DFT (PBEsol) predicts that monoclinic LaNbO4 (under 4 GPa pressure) has a distance from La to its farthest first-shell neighbor of 2.529 angstrom and a change in cell volume of -2.877 %.